ωB97M-V/SMD//B3LYP-D4 predicts that the second intermediate state on the reaction path for Y–O bond rupture by H3PO4 in water-solvated Y(OH)2(H2O)-OY(OH)2(H2O) (cluster model for Y2O3) (3 further explicit waters, etchant at 1 mol/L, a path on which the metal first binds the new group; at this point: with the bond whole and a new group other than water on the metal) has an Y-O WBO (bond to leaving group) of 0.26 and an IAO atomic charge on the departing O atom of -0.67 e.